DFT results

- CH3C(CH)CH2(ads) → CH2C(CH)CH2(ads) + H(ads) on the Ru(10-15) surface: harmonic transition-state theory on RPBE//rev-vdW-DF2 log10 of the rate constant of the forward reaction in s⁻¹ at 200 °C 10.2, log10 of the rate constant of the forward reaction in s⁻¹ at 300 °C 10.6, log10 of the rate constant of the forward reaction in s⁻¹ at 400 °C 10.9, 300 °C reverse rate constant per site at unit coverages, log10(k/s⁻¹) 6.6
- reaction Ni(CH3C(CH2)CH3)(tmeda)Cl* → Ni(tmeda)Cl* + CH3C(CH2)CH3* on Al/Ni-terminated NiAl(110), tmeda: tetramethylethylenediamine: harmonic transition-state theory on rev-vdW-DF2 (remark: this method missed its lab check on barriers; further bonds break past the saddle) log10 of the rate constant of the forward reaction in s⁻¹ at 200 °C 7.2, log10 of the rate constant of the forward reaction in s⁻¹ at 300 °C 8.3, log10 of the rate constant of the forward reaction in s⁻¹ at 400 °C 9.2, 300 °C reverse rate constant per site at unit coverages, log10(k/s⁻¹) -2.3
- surface reaction Ti(NH2)Cl4(ads) + H(ads) → Ti(NH2)Cl3(ads) + HCl(ads) on N/Ti-terminated TiN(100): harmonic transition-state theory on optB88-vdW//rev-vdW-DF2 (remark: the same calculation in rev-vdW-DF2 missed its lab check on barriers; only an estimate, as no saddle converged; a reactant or product has no intact minimum) common logarithm of the rate constant of the forward reaction in s⁻¹ per site, at 200 °C and unit coverages -4.4, common logarithm of the rate constant of the forward reaction in s⁻¹ per site, at 300 °C and unit coverages -1.2, common logarithm of the rate constant of the forward reaction in s⁻¹ per site, at 400 °C and unit coverages 1.0
- TiBr4(ads) + AlH2(ads) → AlH2Br(ads) + TiBr3(ads) on Al-terminated γ-TiAl(110): harmonic transition-state theory on RPBE//rev-vdW-DF2 common logarithm of the rate constant of the forward reaction in s⁻¹ per site, at 200 °C and unit coverages 9.4, common logarithm of the rate constant of the forward reaction in s⁻¹ per site, at 300 °C and unit coverages 10.0, common logarithm of the rate constant of the forward reaction in s⁻¹ per site, at 400 °C and unit coverages 10.4